Computed values

Q: What does r2SCAN+rVV10 give for the reaction N-H* + AlHMe2 → N-AlHMe* + CH4 (AlHMe2 = hydridodimethylaluminium) on a-Si3N4 with 4.3 NH2/nm² and 4.3 NH/nm² (1.16 nm² cell) (remark: this method missed its lab check on barriers; a higher saddle may lie on the way; its edge-sharing tetrahedra may be unusually reactive; one patch of a glass that a learned potential made; the slab has a lower form)?
A: The ETS − EIS, with the adsorbed state as initial state (IS) is 1.18 eV and the TS energy relative to separated reactants is -0.70 eV.

Task: estimate the transition-state theory on r2SCAN+rVV10 result for the reaction Si-N + H2O → Si-OH + H-N of one molecule with one Si-N bond in amorphous SiBCN with 8% H (modelled as Si28B24N54C8H10) (at one 1.84 Å bond picked for a low transition state, with the attacked Si bonded to 4 N, and the leaving N to 3 Si at angles of 108° and 129° to the bond) (remark: not checked against measurements; the glass is a bond-switching model; no tunnelling or back reaction).
Answer: log10(A/s⁻¹) at 25 °C (ZPE term included in A) 12.8, log10(A/s⁻¹) at 400 °C (ZPE term included in A) 12.3 and log10(A/s⁻¹) at 900 °C (ZPE term included in A) 12.1

Q: What does PBEsol ΔSCF on r2SCAN+rVV10 geometries give for an O atom (bonded to C, and to Si of the surface; O-C 1.20 Å, O-surface Si 1.95 Å) of intact adsorbed W(CO)6 on bare Si(100), with buckled dimers (p(2×2)) (coverage 0.85 per nm²) (remark: its lab check passed, but had no case like this; at best metastable, as a reacted form is lower; less sure, as electrons probably drifted into a level that the hole pulls down)?
A: The EB(O 1s) (adsorbate-free surface E_vac = 0, calibrated to one experimental line) is 538.66 eV.

Task: estimate the DFT (r2SCAN) result for magnesium in an interstitial position in TiSi2 (titanium disilicide) in Fddd (remark: not checked against measurements; a lower, disordered structure isn't counted; it pushes an atom of Si off its site).
Answer: solution energy of Mg relative to bulk Mg 3.75 eV

Task: estimate the r2SCAN-D4//ωB97X-D3(BJ) result for the gas-phase reaction TiCl4 + C6H5OH → Ti(OC6H5)Cl3 + HCl (second reactant: a molecular model of a phenolic hydroxyl; surface modeled: an oxidised carbon mask, or a resist) (remark: not checked against measurements).
Answer: singlet TS enthalpy relative to isolated reactants (T = 298 K) 22.3 kJ mol⁻¹

Task: estimate the rev-vdW-DF2//r2SCAN+rVV10 result for the reaction AsH3(g) → AsH2* + H* (dissociative adsorption) at the two atoms of one dimer (bare Si and bare Si) on bare Si0.25Ge0.75(001)-2×1 surface (2.51 nm² cell) (remark: r2SCAN+rVV10 missed its lab check on barriers; one random arrangement of the alloy).
Answer: surface reaction barrier from the adsorbed reactant, E_act 0.62 eV, transition state energy with respect to the isolated reactants -0.20 eV and reverse activation energy 1.96 eV

Task: estimate the r2SCAN-D4//PBE0-D3(BJ) result for the gas-phase reaction ScCl2(NH2) → ScCl2 + NH2 (remark: not checked against measurements).
Answer: enthalpy of bond dissociation at 298 K 414.0 kJ mol⁻¹

Task: estimate the a collision-limit estimate on r2SCAN-D4//PBE0-D3(BJ) with Lindemann falloff result for the gas-phase reaction WOI4 → WI4 + O (remark: not checked against measurements).
Answer: common logarithm of an upper bound to k in s⁻¹ at 300 °C, N2 bath gas at 100 Pa -34.0

Task: estimate the HSE06 on r2SCAN geometries result for an O atom (bonded to 1 Ga and 2 Zn at 1.85 to 1.94 Å) in a-Ga-Zn-O (cation ratio Ga:Zn = 1:1) (defect-free, quenched sample 2) (remark: such values missed their lab check; a learned potential made the glass).
Answer: NQCC C_Q for ¹⁷O 5.31 MHz

Q: What does ωB97M-V/C-PCM//B3LYP-D4 give for the aqueous cleavage of the Hf-O bond of Hf(OH)3-OAl(OH)2(H2O) (a cluster model of doped or mixed HfO2) by H3PO4 (3 further explicit waters, etchant at 1 mol/L, a path on which the metal first binds the new group) (remark: this method missed its lab check; no saddle was found, so a constrained structure stands in for it; in ωB97M-V/SMD it lies below a neighboring minimum, so is no barrier from that side; includes the metal's uptake of water; the metal may hold too few waters; forms with a further bridge, which can be much lower, were left out)?
A: The activation free energy from the separated reactants to the first transition state (Hf–O bond formation) at 25 °C is -33.0 kJ mol⁻¹.

Task: estimate the rev-vdW-DF2 on r2SCAN+rVV10 geometries result for Sr adatom on free-standing 1H-WS2 monolayer with a W monovacancy (remark: the same calculation in r2SCAN+rVV10 missed its lab check).
Answer: depth of the deepest binding site below the free-atom energy (positive if bound) 4.32 eV, energy at the penetration transition state, referenced to the free atom -3.06 eV, relative energy of the deepest site (zero: adatom on pristine sheet) -3.47 eV and ETS for penetration vs. adatom on the pristine sheet -2.21 eV

Task: estimate the DFT (PBEsol) result for interstitial F at the coherent interface of C54 TiSi2(001) with O-terminated α-quartz SiO2(0001) (one solute atom per 0.59 nm², matched at 1:1 surface cells, rotated by 0.1°, SiO2 strained by -2.9% and -3.4%, with a the shortest axis and c the longest) (remark: the same calculation in r2SCAN missed its lab check; an idealized interface, with no sites tried inside the SiO2; the conductor would break within itself first; the fracture surfaces are metastable; the bare oxygen-rich face may have a lower form).
Answer: Rice-Wang change in cleavage work per impurity atom (negative when embrittling), impurity left on the TiSi2 side of the cleaved interface -1.24 eV

Task: estimate the DFT (PBEsol) result for ThCr2Si2-type SrPd2Sb2 in I4/mmm (r2SCAN structure).
Answer: ρλ along the a axis at constant λ 18.7 ×10⁻¹⁶ Ω m², (ρ₀λ)_c, constant mean free path 11.5 ×10⁻¹⁶ Ω m² and ρλ product (constant mean free path, from the direction-averaged conductivity) 15.5 ×10⁻¹⁶ Ω m²

Q: What does HSE06 on r2SCAN geometries give for an In atom (bonded to 5 O at 2.11 to 2.18 Å) in amorphous indium gallium zinc oxide with an atomic ratio of In:Ga:Zn = 2:2:1 (defect-free, quenched sample 8) (remark: such values missed their lab check, which had only other elements; a learned potential made the glass)?
A: The ¹¹⁵In quadrupolar coupling constant C_Q is -113 MHz.

Q: What does DFT (r2SCAN) give for a Zn atom (neighbours O at 1.92, 1.97, 2.10 and 2.38 Å; H at 1.78 Å; nearest metal Zn at 2.72 Å; 1.78 Å from the defect) at interstitial H (charge 0; as H on metal; nearest metals Zn at 1.8 Å, Ga at 2.6 Å, Zn at 2.8 Å, In at 2.8 Å and In at 3.1 Å) in amorphous indium gallium zinc oxide with an atomic ratio of In:Ga:Zn = 4:2:3 (remark: a learned potential made the glass; the structure isn't a minimum in HSE06; this form is never the stable one in HSE06)?
A: The integrated s spin density within the atom's PAW sphere is 0.004 electrons, the atomic p spin population (PAW sphere) is 0.020 electrons and the atomic d spin population ρd within the PAW radius is 0.041 electrons.

Task: estimate the r2SCAN+rVV10 result for the reaction TiCl4 → TiCl2* + Cl* + Cl* (in which further bonds part too) on clean Mo(110) (1.12 nm² cell) (remark: an unconfirmed saddle; the saddle may be that of another motion).
Answer: dTS(Ti–Cl) of the bond cleaved in the reaction 3.16 Å and lower bound on the saddle-point imaginary frequency 33 1/cm